At the ωB97M-V//ωB97X-D3(BJ) level, the gas-phase dissociative electron attachment e⁻ + Pt(CO)3(NMe3) → Pt(CO)3⁻ + NMe3 (remark: not checked against measurements) shows an E_th (thermochemical, 0 K) of -0.74 eV. According to r²SCAN-D4//ωB97X-D3(BJ), the protonolysis reaction Al(NH2)F2(g) + NH3(g) → Al(NH2)2F(g) + HF(g) has a heat of reaction ΔH at 298 K of 94.1 kJ/mol. According to harmonic transition-state theory on r²SCAN+rVV10//rev-vdW-DF2, the elementary step Rh(cyclo[C(CHCH3)CHCHCHCH])(COD)* → Rh(COD)* + cyclo[C(CHCH3)CHCHCHCH]* over Rh(211) (cod: 1,5-cyclooctadiene) (remark: the same calculation in rev-vdW-DF2 missed its lab check on barriers; the slab's lower magnetic state isn't used) has a log10 of the reverse reaction rate per site in s⁻¹ at unit coverages and 300 °C of 2.1. According to r²SCAN, a defect pair of Mn on the Ga site and a missing N atom in gallium(III) nitride (most stable geometry for each charge state) (remark: not checked against measurements) has a trace of the relaxation volume tensor for q = -1, E_F at the VBM of -2.8 Å3, a relaxation volume in charge state -1 with the Fermi level at the conduction band minimum of -8.5 Å3, a slope of defect formation energy vs. (001) biaxial tensile strain, charge state -1, Fermi level at VBM of 104 meV/%, a strain derivative of the defect formation energy for uniaxial stress along [100] (tensile strain positive), charge state -1, E_F at the VBM, minimum over defect orientations of -16 meV/% and a maximum strain derivative of the defect formation energy over orientations, uniaxial tension along [100], charge state -1, Fermi level at the VBM of 60 meV/%. At the r²SCAN level, non-polar orthorhombic (Pbcn) HfO2 with N on 3.12% of the anion sites and H on 3.12% of the anion sites (unstrained Hf32O60N2H2 supercell) (remark: not checked against measurements) shows a shortest lattice parameter of the pseudocubic cell of 4.913 Å, an intermediate pseudocubic lattice parameter of 5.226 Å and a longest pseudocubic lattice constant of 5.739 Å. At the HSE level, the V-for-Si substitution in the near-interface region of SiO2 on polar-oriented 4H-SiC (within the 4H-SiC layer, 1.3 Å from its C-polar (000-1) face adjoining SiO2 at interface 2, site bonded to 4 C) (remark: one site in one model) shows a (+1/0) charge transition level above the VBM of 4H-SiC of 0.93 eV, a depth of the +1/0 charge transition level below the conduction band edge of 4H-SiC of 2.20 eV, a (+1/0) charge transition level above the a-SiO2 VBM of 3.30 eV, a conduction band minimum of amorphous SiO2 minus the (+1/0) charge transition level of 4.17 eV, a (0/-1) charge transition level above the VBM of 4H-SiC of 2.17 eV and a depth of the 0/-1 charge transition level below the conduction band edge of 4H-SiC of 0.96 eV. At the r²SCAN level, the P21/c monoclinic phase of Hf0.5Zr0.5O2 with Ti dopants occupying 12.5% of cation sites (Hf14Zr14Ti4O64 SQS supercell, one configuration, matched to the polar phase's (111) plane at 0% biaxial strain, own lowest-energy orientation) (remark: not checked against measurements; the monoclinic phase is strongly distorted) shows a relative energy with respect to the ferroelectric Pca2_1 film of 3.3 meV per formula unit. At the r²SCAN on r²SCAN+rVV10 geometries level, a surface Al atom (bonded to 3 O, and to C of the adsorbate; 0.4 Å above the adsorbate-free surface's top heavy atom) beside intact adsorbed CH2 on clean α-Al2O3(0001) (surface concentration Γ = 0.73 nm⁻²) shows a ground-state Bader charge of Al of 2.41 e and a q_Bader(Al) with the core hole (hole charge included) of 2.75 e. According to ωB97M-V/C-PCM//B3LYP-D4, aqueous Si-N bond scission in Si(NH2)(OH)2-N(SiH3)2 (a cluster representing silicon nitride) by H3PO4 in the presence of H3O⁺ (3 extra explicit H2O, [preassociated etchant] = 1 M, associative mechanism) (remark: this method missed its lab check) has a ΔG_PC relative to isolated reactants (T = 25 °C) of -26.0 kJ/mol. According to ωB97M-V//ωB97X-D3(BJ), the gas-phase reaction Rh(hfac)(CO)2 + CH3CH2I → Rh(C2H5)(hfac)I(CO)2 (hfac: hexafluoroacetylacetonate) has a transmission coefficient κ (Eckart tunneling, highest TS, 100 °C) of 1.1, a transmission coefficient κ (Eckart tunneling, highest TS, 200 °C) of 1.1, a transmission coefficient κ (Eckart tunneling, highest TS, 300 °C) of 1 and a transmission coefficient κ (Eckart tunneling, highest TS, 400 °C) of 1. According to r²SCAN, an isolated 0.39 nm thick (111) slab of hafnium mononitride in Fm-3m (3 atomic layers, Hf-terminated on both sides, T = 300 K, transport along [1-21]) (remark: not checked against measurements; magnetic here, unlike the bulk, perhaps spuriously) has a G_ball/W (ΔE_F = -0.2 eV) of 4.83 G₀/nm, a G_ball/W (ΔE_F = -0.1 eV) of 4.82 G₀/nm, a G_ball/W (ΔE_F = +0.1 eV) of 5.24 G₀/nm and a G_ball/W (ΔE_F = +0.2 eV) of 5.40 G₀/nm. At the transition-state theory on r²SCAN+rVV10 level, a single Ni adatom on W(110) under 3% of biaxial tension (remark: not checked against measurements) shows a site-to-site jump frequency per path along the easiest direction at 25 °C of 5400 s⁻¹, a site-to-site jump frequency per path along the easiest direction at 100 °C of 240000 s⁻¹, a site-to-site jump frequency per path along the easiest direction at 250 °C of 1.8e+07 s⁻¹ and a site-to-site jump frequency per path along the easiest direction at 400 °C of 2e+08 s⁻¹. According to PBEsol ΔSCF on r²SCAN+rVV10 geometries, a Cl atom (in Cl3MoO; bonded to Mo) of the adsorbed product of the step MoOCl4 → MoOCl3* + Cl* on bare Pt(111) (coverage 0.94 per nm²) (remark: its lab check passed, but had no case like this; the program warned about the relaxation's electronic state; the product may have lower forms; a charge-transfer final state, so the main line may lie higher) has a Cl 2p3/2 core-level binding energy relative to E_F (calibrated against one experimental peak) of 197.72 eV. According to ωB97M-V/C-PCM//B3LYP-D4, the cleavage of the Si–Si bond in the Si cluster model Si(OH)3-SiH(SiH3)2 by aqueous F⁻ (3 added explicit waters, c(etchant) = 1 mol/L, along the associative path) (remark: this method missed its lab check) has a ΔG_PC relative to isolated reactants (T = 25 °C) of -73.6 kJ/mol. At the r²SCAN ΔSCF on r²SCAN+rVV10 geometries level, an F atom (in a molecule with no bond to the surface; bonded to C; F-C 1.36 Å; one of 2 alike) of intact adsorbed hexafluorobutadiene on SiO2 (amorphous, 4.1 surface OH per nm²) (surface concentration Γ = 0.69 nm⁻²) (remark: not checked against measurements; one small patch, and a learned potential made the glass; the surface is metastable, as it has a lower form) shows a F 1s BE shift from gas-phase C4F6 F bonded to C with a 1.35 Å F–C bond of -0.67 eV, an initial-state part of the F 1s shift (relative to F bonded to C in gaseous C4F6, F-C 1.35 Å) of 0.18 eV and a final-state (screening) part of the F 1s shift (relative to F bonded to C in gaseous C4F6, F-C 1.35 Å) of -0.85 eV. At the HSE level, the B interstitial in zinc-blende ZnS in F-43m (remark: a lower state may be missing; the host's gap may be too narrow; this method missed its lab check) shows a trap level E_t − E_v (+3/+1) of 1.39 eV, a trap depth E_c − E_t (+3/+1) of 1.98 eV, a trap level E_t − E_v (+1/0) of 2.22 eV, a trap depth E_c − E_t (+1/0) of 1.16 eV, a trap level E_t − E_v (0/−1) of 2.84 eV and a trap depth E_c − E_t (0/−1) of 0.54 eV. According to r²SCAN molecular dynamics, the recoil ejection of MoH from the surface of initially bare Mo(110), then modified (added H: 4.8 per nm²) (kick along the outward normal to the group MoH as a whole with ligands that it shared with its neighbours, which has 10 Mo-Mo, 1 Mo-H and 2 H-Mo bonds to the surface and whose Mo lies 1.10 Å below the highest atom, 0.84 nm² cell at 0 K, one trajectory after a recoil of 7.958 eV, the departing fragment being the kicked atoms with any ligands that hung on them, less any that have broken away) has a peak binding force on the escaping fragment of 3.06 eV/Å and an elevation gain of the outgoing fragment where the pull-back force peaks of 0.54 Å. According to ωB97M-V//ωB97X-D3(BJ), the gas-phase oxidative addition of HI to IrCl3 to form IrHCl3I (remark: this method missed its lab check on transition metals' reaction enthalpies; strong spin-orbit coupling is left out) has a heat of reaction ΔH at 298 K of -61.1 kJ/mol, a reaction Gibbs free energy (T = 100 °C, p = 1 bar) of -8.4 kJ/mol, a reaction Gibbs free energy (T = 200 °C, p = 1 bar) of 5.9 kJ/mol, a reaction Gibbs free energy (T = 300 °C, p = 1 bar) of 20.1 kJ/mol and a reaction Gibbs free energy (T = 400 °C, p = 1 bar) of 34.1 kJ/mol. At the RPBE//r²SCAN+rVV10 level, the reaction Li* + F* + CH3COOH(g) → Li(CH3COO)* + HF(g) at a top Li atom (originally bonded to 5 F) on LiF(100) (1.18 nm² cell) (remark: not checked against measurements) shows a reaction energy ΔE for taking up the ligand of 0.95 eV. At the PBEsol on r²SCAN geometries level, the Ir interstitial in molybdenum phosphide in P-6m2 (remark: not checked against measurements) shows an E_sol(Ir) vs. bulk Ir of 5.66 eV. According to RPBE, an added B atom in CoSi2 in Fm-3m (having taken the site of one Co, which it pushed off) (remark: not checked against measurements; probably only metastable against splitting into two defects) has a defect formation energy relative to the lowest-energy B site at the Co-rich limit where a native defect becomes spontaneous of 0.51 eV, a defect formation energy relative to the lowest-energy B site at the Si-rich limit where a native defect becomes spontaneous of 1.42 eV and a defect formation energy relative to the lowest-energy B site, with chemical potentials halfway between their extremes of 0.96 eV. At the HISS level, interstitial oxygen close to the interface of Al2O3 with the (0001) face of 4H-SiC (5.0 Å into the 4H-SiC from interface 2, the C face, (000-1), of 4H-SiC against Al2O3, bonded to 1 C + 2 Si at charge +2, bonded to 3 Si at charge -2, Fermi level at the VBM of 4H-SiC, against O2 molecules) (remark: one site in one model; involves a charge that breaks a bond of the interface's own; not checked against measurements) shows a formation energy of the defect with charge q = -1 of 3.27 eV. According to HISS, a silicon dangling bond back-bonded to three oxygen atoms near the interface of SiO2 with Si0.75Ge0.25(001) coherently strained to Si (3.6 Å into the amorphous SiO2 from interface 2, total charge 0, reaction: Si-H + H2S → Si-SH + H2) (remark: one path at one site in one model; the products have a lower arrangement; not checked against measurements) has a final-state energy minus the summed energies of the separate neutral passivated site and gas-phase H2S molecule of 0.10 eV. At the GGA-PBEsol level, the Hf–vacancy pair moving on the Ga sublattice in gallium(III) phosphide (path: the lowest for long-range travel, charge -2) (remark: a rival form or path lies close; not checked against measurements) shows a migration volume (positive if pressure raises the barrier) of 5.3 Å3, a strain derivative of the migration barrier for biaxial strain in the (001) plane (tensile positive), minimum over orientations of -82 meV/%, a highest slope of migration energy vs. tensile biaxial strain in the (001) plane among hop orientations of 17 meV/%, a (∂E_m/∂ε)_min over orientations, uniaxial stress along [110], tension positive of -51 meV/% and a max. dE_m/dε over orientations (uniaxial stress ∥ [110], tensile ε > 0) of 38 meV/%.